DFT results

Q: What does r2SCAN+rVV10 give for PbSeCl [C2/m]?
A: The distance to the next valence band is 0.15 eV.

Q: What does r2SCAN+rVV10 shifted to the HSE06 gap give for C17H18N2O [P-1]?
A: The onset of direct absorption at 1 per μm is 3.59 eV, the calculated onset above band gap is 0.03 eV, the onset of direct absorption at 10 per μm is 3.66 eV, the direct absorption at 589 nm is 0.00 per μm and the efficiency of an ideal solar cell 0.5 μm thick by direct absorption is 1.0 %.

Task: estimate the r2SCAN result for YIrIn4 [Pmma].
Answer: permittivity at 633 nm (ε1) -0.67 and permittivity at 633 nm (ε2) 33

Task: estimate the HSE06 result for MnSe5 [P2/m].
Answer: calculated band gap 0.45 eV

Q: What does r2SCAN+rVV10 give for Rb2NaTl3Br6 [C2/m]?
A: The band centre from the valence band top (filled shells, Br 4p) is -1.34 eV.

Q: What does r2SCAN give for Ca3Mg4Sn4 [Immm]?
A: The interband ε2 (0.5 eV) is 2.1, the interband ε2 (0.75 eV) is 2.0, the interband ε2 (1 eV) is 3.1, the interband ε2 (1.25 eV) is 6.5, the interband ε2 (1.5 eV) is 11 and the interband ε2 (2 eV) is 28.

Q: What does r2SCAN give for InTiTaO6 [P-31c]?
A: The mean Bader basin volume (In) is 11.8 Å³, the mean Bader basin volume (Ti) is 6.8 Å³, the mean Bader basin volume (Ta) is 8.9 Å³ and the mean Bader basin volume (O) is 12.9 Å³.

Q: What does r2SCAN give for ErWB4 [Pbam]?
A: The shear modulus is 208 GPa, the Young's modulus is 482 GPa, the Poisson ratio is 0.16, the density is 10.5 g/cm³, the hydrostatic bulk modulus is 234 GPa and the universal anisotropy index is 0.03.

Q: What does r2SCAN give for La8IrIn3 [P6_3mc]?
A: The energy of formation is -0.57 eV per atom.

Q: What does r2SCAN give for Ag5Zn2Ga4 [C2/m]?
A: The unscreened plasma energy of free electrons is 5.83 eV, the least unscreened plasma energy over polarisations is 5.31 eV, the lowest plasmon is 11.88 eV, the plasmonic quality −ε1/ε2 at 633 nm is 0.66, the sunlight absorbed by an opaque piece is 24 % and the daylight through a 10 nm film is 15 %.

Q: What does HSE06 give for TlCaAsCl6 [P312]?
A: The calculated least direct gap is 4.05 eV, the calculated band gap with spin-orbit coupling is 3.46 eV and the calculated least direct gap with spin-orbit coupling is 3.92 eV.

Q: What does r2SCAN+U give for CrVO3 [P1]?
A: The mean electron mass is 9.80 electron masses.